Calculated properties

| crystal | symmetry | functional | WF [eV] |
|---|---|---|---|
| Zr$_{2}$TcAl (331) surface | Fm$\bar{3}$m | DFT (r2SCAN) | 3.92 |
| MgZr$_{8}$ (061) surface | Cmcm | DFT (r2SCAN) | 3.76 |
| Hf$_{2}$CuSi$_{4}$ (111) surface | Cmcm | DFT (PBEsol) | 4.29 |
| LaFe$_{2}$Ge$_{2}$ (103) surface | I4/mmm | DFT (r2SCAN) | 3.80 |
| Fe$_{4}$Pd (115) surface | Fmmm | DFT (r2SCAN) | 4.66 |
| GdCd$_{3}$ (21$\bar{3}$0) surface | P6$_{3}$/mmc | DFT (r2SCAN) | 4.00 |
| Y$_{2}$AgS (010) surface | Cmcm | DFT (r2SCAN) | 2.62 |
| Ti$_{2}$TcOs (210) surface | Fm$\bar{3}$m | DFT (r2SCAN) | 4.01 |